[DFT (r2SCAN)] (010) Cd2OS surface in No. 8, 5.8 Å thick layer: calculated Eg = 1.55 eV
[WC] (010) LaCoC2 surface in No. 9, 13.5 Å thick layer (remark: doubtful: the gap is so narrow that the bands may be crossed or inverted): calculated Eg = 0.02 eV
[TPSS] ordered ZnSe0.2Te0.8 in No. 82: calculated Eg = 1.40 eV
[hybrid DFT (HSE06)] HfMn2P2 in No. 139: calculated Eg = 0.00 eV
[GW (G₀W₀@r2SCAN)] (110) In2PBi surface in No. 122, 8.9 Å thick layer: calculated Eg = 1.48 eV
[rMS-RPBEl] TlCdSb in No. 62: calculated Eg = 0.00 eV
[hybrid DFT (HSE06)] Sr2CuFeO3S in No. 129 (remark: doubtful: a reported test of magnetic order or of stability may not show what is said of it): calculated Eg = 1.43 eV
[hybrid DFT (HSE06)] (001) BaInSb surface in No. 62, 9.9 Å thick layer: calculated Eg = 0.00 eV
[DFT (PBEsol)] (100) Rb2CdSnTe4 surface in No. 121, 4.4 Å thick layer: calculated Eg = 1.61 eV
[WC] ZrTaCoNi3 in No. 160: calculated Eg = 0.00 eV
[hybrid DFT (HSE06)] Al2In2BN2As3 in No. 6: calculated Eg = 0.00 eV
[HSE12s] AgPbI3 in No. 36: calculated Eg = 3.12 eV